Computed values

Crystal, Symmetry, Case, Method, Remark, out-of-plane strain normal to (0001) [%]
IrSb2Zr6, P-62m, -1.2% biaxial strain in the (0001) plane, r²SCAN, -, 1.179
AlGaO7Zn4, P63/mmc, +3% biaxial strain in the (0001) plane, r²SCAN, -, -2.222
Si2Sn3, R-3m, -2% biaxial strain in the (0001) plane, r²SCAN, -, 1.029
As3B2Ga, P63mc, +0.5% biaxial strain in the (0001) plane, r²SCAN, -, -0.102
SSeW, P-6m2, -0.5% biaxial strain in the (0001) plane, r2SCAN+D3(BJ), -, 0.189
As5Ga3In5Sb3, R3m, -1.2% biaxial strain in the (0001) plane, r²SCAN, -, 0.576
As5BGa2In2, R3m, -4.5% biaxial strain in the (0001) plane, r²SCAN, -, 2.196
Rh4S3Sb4Se, R3, +3% biaxial strain in the (0001) plane, HSE06, -, -2.206
CsI6MnSc, P312, -1.5% biaxial strain in the (0001) plane, PBEsol, -, 1.728
CdS2Zn, P3m1, -1% biaxial strain in the (0001) plane, PBEsol, -, 0.737
Cl6Mg2Pb, P-31m, -1.5% biaxial strain in the (0001) plane, HSE06, -, 1.788
La3Mg3PdPt2, P-62m, +1% biaxial strain in the (0001) plane, r²SCAN, -, -1.143
Ni2Mo3O8, P63mc, -1% biaxial strain in the (0001) plane, r²SCAN, doubtful: this method may have relaxed the cell to another structure than the given one, 1.080
KNaBeGeCl6, R3, -1% biaxial strain in the (0001) plane, HSE06, -, 1.456
MnN2Se2, P-3m1, -3% biaxial strain in the (0001) plane, r2SCAN+rVV10, -, 1.338
4Hb-TaS2, P63/mmc, +0.5% biaxial strain in the (0001) plane, r2SCAN+D3(BJ), -, -0.196